First-principles data

compound	symmetry	case	expt.	method	remark	result
CuBiS2	P3m1, #156	at 6 GPa	-	DFT (PBEsol)	-	relative volume change -8.102 %
WC-type niobium nitride	-	-0.8% biaxial strain in the (0001) plane	-	MACE-MPA-0 (machine-learned potential)	without LO-TO splitting	highest Γ-point phonon frequency 562 cm⁻¹
YFe6GaGe5	P6mm, #183	-	-	DFT (PBE)	-	average volume per atom 14.1 A^3/atom
GaN	P63/mmc	-	GaN (P63mc): hole mass 0.6 m_e (density-of-states)	DFT-LDA	-	hole eff. mass (directional harmonic avg.) 1.548 mₑ
LiZnC12	P6/mmm, #191	+1.6% biaxial strain in the (11-20) plane, other dimensions held	-	r2SCAN meta-GGA	-	mean density of states in a window of roughly ±0.4 eV centred on EF 0.128 states/eV per atom
InGaS2	-	atomically thin sheet, on the lattice of InGaSe2	-	DFT (PBE)	doubtful	hole eff. mass (directional harmonic avg.) 2.312 mₑ
Cd4PTe2Br	Pmm2, #25	+2.4% uniaxial strain along [100], other dimensions held	-	DFT (PBE)	-	hole eff. mass (directional harmonic avg.) 0.333 mₑ; energy relative to the unstrained structure 3.463 meV per atom; uniaxial normal stress (compression negative) 1.366 GPa
β-tetraphosphorus pentasulfide	-	+0.75% uniaxial strain along [001]	-	rev-vdW-DF2	doubtful	average electron effective mass 0.80 mₑ